1. diffusion of the O self-interstitial along the (110) twin boundary in monoclinic HfO2, charge -2: HSE (remark: the same calculation in r2SCAN missed its lab check; no finite-size charge correction) migration barrier (along [001]) 0.50 eV, migration barrier (in the plane, perpendicular to [001]) 0.92 eV, migration barrier in the easiest direction minus the bulk's 0.26 eV
2. gaseous GeFBr2, name: dibromofluorogermyl radical: G0W0@ωB97X-D3(BJ)//ωB97X-D3(BJ) (remark: not checked against measurements) binding energy of occupied level 13 (counted from the highest, with levels of like energy grouped) 24.6 eV, binding energy of occupied level 14 (counted from the highest, with levels of like energy grouped) 25.1 eV, binding energy of occupied level 15 (counted from the highest, with levels of like energy grouped) 36.3 eV
3. monoclinic ZrO2 in P21/c, C on O's site next to C on O's site, charge 0, on the O site with 4 Zr at 2.15 to 2.27 Å and the O site with 3 Zr at 2.05 to 2.16 Å, atom: Zr with 5 O at 2.03 to 2.45 Å and 2 C at 2.16 to 2.21 Å, 2.2 Å from the defect: r2SCAN ΔSCF (remark: such values missed their lab check, which had only other elements) core-level Zr 3d binding-energy shift (relative to the perfect crystal) -1.51 eV, initial-state part of the Zr 3d shift (relative to the perfect crystal) -1.13 eV, final-state (screening) part of the Zr 3d shift (relative to the perfect crystal) -0.38 eV
4. bare cubic TaN(100), distorted, Zr atom (bonded to 4 N, and to N of the surface) of intact adsorbed Zr(NEtMe)4, coverage 0.65 per nm²: r2SCAN on r2SCAN+rVV10 geometries (remark: the thin slab distorts; the surface is metastable, as it has a lower form) Bader charge of Zr (ground state) 2.27 e, Bader charge of Zr (with the core hole, counting its charge) 1.93 e, adsorbate's gain of Bader electrons with the core hole (which overstates the charge transfer) 1.15
5. wurtzite-structure GaN containing 16.7 at.% lithium and 16.7 at.% tantalum relative to total cations, stress-free, one quasi-random Ga32Li8Ta8N48 cell, single domain: LDA (remark: not checked against measurements; the gap is narrow, which makes responses unsure) piezoelectric constant e31 -0.41 C/m², piezoelectric constant e15 -0.27 C/m², piezoelectric constant e31,f of a clamped film -1.13 C/m²
6. SiI$_{3}$OCH(CH$_{2}$N(CH$_{3}$)$_{2}$)(CH$_{3}$) on the NiSi(010) surface terminated by both Ni and Si (axes b < a < c): rev-vdW-DF2 (remark: this method missed its lab check on binding energies; the surface itself rearranges) harmonic free energy of adsorption at 10 Pa (200 °C) -0.19 eV, harmonic free energy of adsorption at 10 Pa (300 °C) 0.13 eV, harmonic free energy of adsorption at 10 Pa (400 °C) 0.45 eV
7. Al(CH$_{3}$)$_{2}$(ads) on Al$_{3}$Ta(110) (Al-term., 8.6 CH$_{3}$O/nm² preadsorbed), 1.4 nm² cell: rev-vdW-DF2 (remark: this method missed its lab check on clean surfaces; the surface itself rearranges; the layer rearranges into a higher form than its reference, and a lower one may exist; an adsorbed state may be short-lived; the layer has a lower arrangement that the search missed) formation energy (against Al(s), CH4(g) and H2(g)) 0.93 eV
8. breakdown of Mo(CH$_{2}$CHCHCH$_{2}$)$_{3}$ already adsorbed on molybdenum (110) into Mo(CH$_{2}$CHCHCH$_{2}$)$_{2}$* and CH$_{2}$CHCHCH$_{2}$*: rev-vdW-DF2 (remark: this method puts whole depositions too far uphill) reaction energy (each species adsorbed separately) -0.47 eV
9. diamond cubic silicon, nitrogen interstitial defect complexed with a carbon substitutional, net spin 0 μB at charge +1 and 1 μB at charge 0: HISS (remark: such values missed their lab check) emission width at 0 K (hole capture at charge 0) 0.20 eV
10. near-interface V_O, monoclinic ZrO$_{2}$(001) on amorphous SiO$_{2}$, 6.2 Å into the amorphous SiO2 from interface 2, at a site bonded to 2 Si, Fermi level at the VBM of monoclinic ZrO2, against O2 molecules: HSE (remark: one site in one model; includes a wider rearrangement of the stack; not converged with the cell's size; not checked against measurements) formation energy (charge +2) 0.07 eV
11. perovskite CaTiO3 with 1 Ga for Ti and 1 Ta for Ti in 8 formula units, lowest arrangement found, stress-free, space group P1: DD-PBE0 on r2SCAN+rVV10 geometries (remark: not checked against measurements) calculated band gap 4.01 eV
12. reaction Co(iPr-amd)2* → Co(CH3CH(CH3)NC(CH3)NC(CH3)CH3)(iPr-amd)* + H* on Co/Si-terminated CoSi(100) precovered with 10.2 H per nm², 1.56 nm² cell, iPr-amd: N,N'-diisopropylacetamidinate: harmonic transition-state theory on r2SCAN+rVV10//rev-vdW-DF2 (remark: the same calculation in rev-vdW-DF2 missed its lab check on clean surfaces' barriers; the barrier may be far too high, as the path may not begin at the reactant's lowest pose; the energy of spin polarization is rev-vdW-DF2's; the slab's lower magnetic state isn't used; may be too fast, as any rise to the separated fragments isn't counted; may be bound too weakly, as this method favours another spin) log10 of the reaction probability per collision from the gas (300 °C, if the layer doesn't block it) -3.3
13. amorphous In2O3, reaction In-O + NH3 → In-NH2 + H-O of one molecule with one In-O bond, at one 2.15 Å bond picked as typical, with the attacked In bonded to 5 O, and the leaving O to 4 In at angles of 99°, 102° and 107° to the bond, with the molecule beside it, before it reacts: r2SCAN+rVV10 (remark: a learned potential made the glass; other bonds change too) distance from the attacked In to the leaving O 2.07 Å, distance from the attacked In to the molecule's N 3.08 Å, distance from the molecule's N to the transferred H 1.08 Å, distance from the leaving O to the transferred H 1.42 Å
14. HfO$_{2}$ + 6.25 at.% Sc (cation basis), orthorhombic Pbca, antipolar, with 1.56% of O sites empty to balance the dopant charge, clamped to the polar phase's (001) plane at -2% biaxial strain, in its own lowest orientation, one quasi-random Hf30Sc2O63 cell: r2SCAN+rVV10 mean Bader charge of Sc 2.11 e, mean Bader charge of Hf 2.73 e, mean Bader charge of O -1.36 e
15. a-Ga-Zn-O (cation ratio Ga:Zn = 2:1), Ga atom (bonded to 4 O at 1.82 to 1.89 Å), defect-free, quenched sample 8: r²SCAN (remark: such values missed their lab check; a learned potential made the glass) quadrupole coupling C_Q of ⁷¹Ga 17.8 MHz, field-gradient asymmetry η 0.31
16. (001) facet of SnF$_{4}$, reaction Sn(CF3COO)4* → Sn vacancy + Sn(CF3COO)4(g) at a top Sn atom (originally bonded to 6 F), 1.65 nm² cell: HSE06-D3(BJ)//r2SCAN+rVV10 (remark: not checked against measurements; a state may be metastable) desorption energy of the etch product 2.78 eV
17. tetragonal hafnium silicate (HfSiO$_{4}$) in I4$_{1}$/amd, oxygen monovacancy complexed with a silicon antisite on the hafnium site, charge -2, atom: O with 2 Si at 1.63 to 1.89 Å and 1 Hf at 2.23 Å, 1.9 Å from the defect: PBEsol ΔSCF on r2SCAN geometries (remark: such values missed their lab check) core-level O 1s binding-energy shift (relative to the perfect crystal) -0.50 eV
18. a-In-Zn-O (cation ratio In:Zn = 1:1), In atom (with a share of the trapped electrons; neighbours O at 2.14, 2.14, 2.22 and 2.52 Å; nearest metal Zn at 2.61 Å; 2.33 Å from the defect) at an O vacancy holding one H (charge -1; as H on metal; the missing O was bonded to 3 In; nearest metals In at 2.1 Å, In at 2.2 Å, In at 2.3 Å, Zn at 3.1 Å and Zn at 3.2 Å): r2SCAN ΔSCF (remark: not checked against measurements; a learned potential made the glass; it may ionize in a larger cell; metals trap two of the electrons, and in HSE06 such forms are almost never as stable as charge +1; without the cell's charged background, about 0.2 eV higher per unit of positive charge) core-level In 3d binding-energy shift (relative to its element's mean in the defect-free film) -0.51 eV
19. amorphous In-Ga oxide (In:Ga = 3:1), Ga atom (bonded to 4 O; to 5 O without the defect; 2.10 Å from the defect) at an O vacancy (charge +2; the missing O was bonded to 2 In and 2 Ga; nearest metals Ga at 2.0 Å, Ga at 2.1 Å, In at 2.6 Å, In at 2.7 Å and In at 3.6 Å): r²SCAN (remark: not checked against measurements; a learned potential made the glass; without the cell's charged background, about 0.2 eV higher per unit of positive charge; with the core hole its sign may differ) initial-state Ga 1s binding-energy shift (relative to its element's mean in the defect-free film) 0.33 eV, initial-state Ga 1s binding-energy shift (relative to the same atom without the defect) 0.12 eV
20. product adduct in the gas-phase ligand-exchange reaction of GaH(CH$_{3}$)$_{2}$ with AlH$_{3}$ to give GaH$_{2}$(CH$_{3}$) and AlH$_{2}$(CH$_{3}$), singlet: PBE0-D3(BJ)//ωB97X-D3(BJ) (remark: not checked against measurements) enthalpy at 298 K relative to the separated reactants -146.3 kJ/mol
21. θ-alumina in C2/m, helium interstitial defect, in the lowest form on its migration path: GGA-PBEsol (remark: not checked against measurements) lowest principal value of the elastic dipole (positive if it expands the crystal) (charge 0) 2.4 eV, middle principal value of the elastic dipole (positive if it expands the crystal) (charge 0) 5.0 eV, highest principal value of the elastic dipole (positive if it expands the crystal) (charge 0) 7.7 eV
22. wurtzite GaN in P63mc, As on N's site next to a vacancy of N, net spin 1 μB at charge 0 and 0 μB at charge -1: HISS (remark: such values missed their lab check) relaxation energy (charge 0, from the geometry of charge -1) 0.78 eV, Huang Rhys factor (charge 0, from the geometry of charge -1) 26, effective phonon energy (charge 0, along the 0/-1 configuration coordinate) 26 meV, relaxation energy (charge -1, from the geometry of charge 0) 0.80 eV, Huang Rhys factor (charge -1, from the geometry of charge 0) 24, effective phonon energy (charge -1, along the 0/-1 configuration coordinate) 29 meV
23. fivefold-coordinated site on the α-AlF$_{3}$ (01$\bar{1}$2) surface, ligand transfer F* + AlCl(CH3)2 → Cl* + AlF(CH3)2, which hands Cl to a top Al atom (originally bonded to 5 F; already with 1 Cl in place of as many F), 1.92 nm² cell: r2SCAN+rVV10 (remark: this method missed its lab check on barriers; a lower path may exist; a more strongly bound state lies off this path; other bonds change too; the ligand ends on another atom; the products lie above the transition state; the saddle covers only part of the step; the saddle may be that of another motion) overall barrier (largest rise from any state to a later one, desorption included) 2.17 eV
24. reaction 1/2 [RhCl(CO)2]2(g) + 1/2 SiH4(g) → Rh(s) + 1/2 SiCl2(g) + 2 CO(g) + H2(g): rev-vdW-DF2 (remark: this method missed its lab check, putting depositions too far uphill) reaction free energy with each gas at 1 bar (200 °C) -0.24 eV, reaction free energy with each gas at 1 bar (300 °C) -0.58 eV